First-principles data

compound  space group  case  method  remark  result
trigonal Co-Ni-Cu compound CoNiCu  P3m1  (11-20)-oriented surface, 6.2 Å thick layer  GGA-PBEsol  -  average nearest-neighbour interatomic distance 2.367 Å; film thickness (nucleus to nucleus) 4.922 Å; minimum nearest-neighbour distance 2.296 Å
orthorhombic Al2BN3  Cmc2_1  (100)-oriented surface, 8.9 Å thick layer  GGA-PBE  -  average nearest-neighbour interatomic distance 1.691 Å; film thickness (nucleus to nucleus) 7.149 Å; minimum nearest-neighbour distance 1.588 Å
hexagonal CrNbC2 (chromium niobium carbide)  P-6m2  (11-20)-oriented surface, 7.3 Å thick layer  GGA-PBE  doubtful  average nearest-neighbour interatomic distance 2.001 Å; film thickness (nucleus to nucleus) 5.899 Å; minimum nearest-neighbour distance 1.873 Å
MgCdZn2O4  Cm  (010) surface, 8.3 Å film  GGA-PBEsol  -  average nearest-neighbour interatomic distance 1.953 Å; film thickness (nucleus to nucleus) 7.013 Å; minimum nearest-neighbour distance 1.861 Å
tetragonal ZrSiO4  I4_1/amd  (110)-oriented surface, 9.4 Å thick layer  r²SCAN  -  average nearest-neighbour interatomic distance 1.715 Å; film thickness (nucleus to nucleus) 8.890 Å; minimum nearest-neighbour distance 1.619 Å
rhombohedral perovskite LaGaO3  -  (11-20)-oriented surface, 8.3 Å thick layer  GGA-PBEsol  -  average nearest-neighbour interatomic distance 2.017 Å; film thickness (nucleus to nucleus) 7.452 Å; minimum nearest-neighbour distance 1.883 Å
Si3N4  -  (0001) film, about 7 Å thick, with As for the outermost N  GGA-PBEsol  -  average nearest-neighbour interatomic distance 1.791 Å; thickness t measured between outermost atomic centres 8.252 Å; dNN between a substituted site and the rest of the film 2.824 Å
W6C5  C2/m  (110) surface, 8.7 Å film  r²SCAN  -  average nearest-neighbour interatomic distance 2.022 Å; film thickness (nucleus to nucleus) 7.640 Å; minimum nearest-neighbour distance 1.954 Å
IrCoAl2  -  (110) film, about 8 Å thick, with Ni for the outermost Al  GGA-PBEsol  -  average nearest-neighbour interatomic distance 2.436 Å; thickness t measured between outermost atomic centres 6.130 Å; dNN between a substituted site and the rest of the film 2.421 Å
L12 Ag3Au  Pm-3m  -  GGA-PBE  doubtful  average nearest-neighbour interatomic distance 2.933 Å
beta-Ga2O3  C2/m  (100) surface, 11.9 Å film  r²SCAN  -  average nearest-neighbour interatomic distance 1.868 Å; film thickness (nucleus to nucleus) 10.04 Å; minimum nearest-neighbour distance 1.832 Å
monoclinic GaAlS3 (gallium aluminum sulfide)  Cc  (010)-oriented surface, 12.8 Å thick layer  r²SCAN  -  average nearest-neighbour interatomic distance 2.225 Å; film thickness (nucleus to nucleus) 12.68 Å; minimum nearest-neighbour distance 2.176 Å